Calculated properties

According to LAK on r2SCAN geometries, an O atom (bonded to 2 Ga and 1 Zn; 2.72 Å from the defect) at interstitial H (charge -1; as H on metal; nearest metals Ga at 1.5 Å, Zn at 2.1 Å, Ga at 2.5 Å, Ga at 2.8 Å and Ga at 2.9 Å) in amorphous Ga-Zn mixed oxide with a molar Ga-to-Zn ratio of 5:1 (remark: such values missed their lab check; a learned potential made the glass; usually not the lowest form at this charge) has a ¹⁷O quadrupolar coupling constant C_Q of 5.05 MHz.

At the r²SCAN level, an O atom (bonded to 2 In and 1 Zn at 1.93 to 2.16 Å) in amorphous In-Zn oxide (In:Zn = 5:1) (defect-free, quenched sample 5) (remark: such values missed their lab check; a learned potential made the glass) shows a ¹⁷O quadrupolar coupling constant C_Q of -3.98 MHz and an electric-field-gradient (EFG) asymmetry η of 0.32.

According to LAK on r2SCAN geometries, an O atom (bonded to 3 Ga; 3.60 Å from the defect) at an O vacancy holding one H (charge -1; as H on metal; the missing O was bonded to 3 Ga; nearest metals Ga at 2.0 Å, Ga at 2.0 Å, Ga at 2.6 Å, Ga at 2.7 Å and Ga at 3.0 Å) in amorphous Ga2O3 (remark: such values missed their lab check; a learned potential made the glass; metals trap two of the electrons) has a ¹⁷O quadrupolar coupling constant C_Q of 4.23 MHz.

At the HSE06 on r2SCAN geometries level, an O atom (bonded to 1 Ga and 3 Zn; 3.16 Å from the defect) at interstitial H (charge -1; as a hydroxyl; nearest metals Zn at 2.2 Å, Zn at 2.4 Å, Ga at 2.4 Å, Zn at 2.7 Å and Zn at 2.8 Å) in amorphous mixed oxide of indium, gallium and zinc in the atomic proportions 1:3:6 (remark: such values missed their lab check; a learned potential made the glass; metals trap two of the electrons, and in HSE06 such forms are almost never as stable as charge +1; includes a lasting rearrangement of the glass) shows a ¹⁷O quadrupolar coupling constant C_Q of 3.34 MHz.

According to r²SCAN, an O atom (bonded to 3 In and 1 Ga; 3.71 Å from the defect) at interstitial H (charge -1; as a hydroxyl; nearest metals Zn at 2.4 Å, Zn at 2.6 Å, Ga at 2.7 Å, In at 2.7 Å and In at 3.0 Å) in amorphous mixed oxide of indium, gallium and zinc in the atomic proportions 3:2:1 (remark: such values missed their lab check; a learned potential made the glass; metals trap two of the electrons, and in HSE06 such forms are almost never as stable as charge +1; includes a lasting rearrangement of the glass) has a ¹⁷O quadrupolar coupling constant C_Q of 2.06 MHz and an electric-field-gradient (EFG) asymmetry η of 0.55.

According to r²SCAN, an O atom (bonded to 2 In and 2 Ga; 2.89 Å from the defect) at an O vacancy holding two H (charge +2; as one H on metal and a hydroxyl; the missing O was bonded to 1 In and 2 Ga; nearest metals Ga at 1.8 Å, Ga at 2.0 Å, In at 2.6 Å, In at 3.3 Å and In at 3.3 Å) in amorphous In-Ga oxide (In:Ga = 2:1) (remark: such values missed their lab check; a learned potential made the glass; includes a lasting rearrangement of the glass) has a ¹⁷O quadrupolar coupling constant C_Q of -2.74 MHz and an electric-field-gradient (EFG) asymmetry η of 0.86.

According to LAK on r2SCAN geometries, an O atom (bonded to 2 Ga and 1 Zn; to 2 Ga and 2 Zn without the defect; 3.59 Å from the defect) at an O vacancy with one H 2.5 Å away (charge -1; as H on metal; the missing O was bonded to 2 Ga and 2 Zn; the metals nearest to the vacant site are Zn at 1.6 Å, Ga at 2.1 Å, Ga at 2.2 Å, Zn at 2.4 Å and Ga at 3.6 Å) in amorphous Ga-Zn mixed oxide with a molar Ga-to-Zn ratio of 2:1 (remark: such values missed their lab check; a learned potential made the glass; metals trap two of the electrons) has a ¹⁷O quadrupolar coupling constant C_Q of -2.37 MHz.

At the HSE06 on r2SCAN geometries level, an O atom (bonded to 1 In, 1 Ga and 1 Zn; 3.13 Å from the defect) at an O vacancy holding two H (charge +2; as one H on metal and a hydroxyl; the missing O was bonded to 1 In, 1 Ga and 1 Zn; nearest metals Ga at 2.1 Å, Zn at 2.2 Å, In at 2.7 Å, Ga at 2.8 Å and Zn at 3.1 Å) in amorphous mixed oxide of indium, gallium and zinc in the atomic proportions 1:4:1 (remark: such values missed their lab check; a learned potential made the glass) shows a ¹⁷O quadrupolar coupling constant C_Q of 5.83 MHz.